HSE12s run on Ta₂NbRe₄ (C2/m) finished: mean density of states in a window of roughly ±0.2 eV centred on EF = 0.430 states/eV per atom
r2SCAN0 run on Ge3Si5 (Pmm2) finished: calculated min. direct gap = 1.896 eV
PBEsol+SOC run on BaFeSbO6 (P312), spins ferromagnetic finished: maximum site-projected spin moment = 2.272 μB, magnitude of the largest atomic orbital magnetic moment = 0.002 μB
GLLB-SC run on Ca4Bi2O (I4/mmm), +3.6% shear strain between [001] and [100] finished: calculated VBM–CBM gap = 1.91 eV
DFT (PBEsol) run on As3Se3O (P63/m) finished: V/N = 21.1 A^3/atom
DFT (r2SCAN) run on Ba₂ZnAsBi (P2₁/m) finished: calculated VBM–CBM gap = 0.55 eV
DFT (PBEsol) run on zinc silicon phosphide (Pna2₁) finished: V/N = 18.8 A^3/atom
hybrid DFT (HSE06) run on BiRhF6 (R-3) finished: calculated VBM–CBM gap = 3.75 eV
rVV10 run on Kr (Fm-3m) finished: conduction-band effective mass = 0.42 mₑ; vs measured: Kr (solid, Fm-3m): electron mass = 0.5 m_e (from Wannier series of methyl iodide impurity, impurity absorption spectra)
DFT (PBEsol) run on Li₂Ba₂AsBi (Ama2) finished: formation energy = -0.92 eV per atom
DFT (r2SCAN) run on In₄Al₃NAs₆ (R3m), +4.5% (0001) biaxial strain finished: E_strained − E_unstrained = 40.01 meV per atom, mean in-plane stress (negative in compression) = 5.574 GPa
hybrid DFT (HSE06) run on MgGa₂HfO₆ (R3) finished: lowest photon energy hν with α ≥ 10 μm⁻¹ = 6.103 eV, reflectance at 589 nm = 9.842 %, n(589 nm) = 1.914, k at 589 nm = 0.000, n(193 nm) = 2.337, k at 193 nm = 0.201